| Formula | Case | Theory | Remark | Core-level Zn 2p3/2 binding energy (from the vacuum level of the adsorbate-free surface, calibrated to one measured line) [eV] |
|---|---|---|---|---|
| bare w-ZnO(10-10) | surface Zn atom (bonded to 3 O, and to Br of the adsorbate; level with the adsorbate-free surface's top heavy atom; Zn-O 1.94 to 2.08 Å, Zn-adsorbate Br 2.43 Å) beside reacted HBr (split into Br (on Zn) and H (on O)), adsorbed at a surface density of 0.75 × 10¹⁴ per cm² | HSE06 ΔSCF on r²SCAN+rVV10 geometries | its lab check passed, but had no case like this; its calibration, in a metal, may not carry over; other products may be lower | 1027.06 |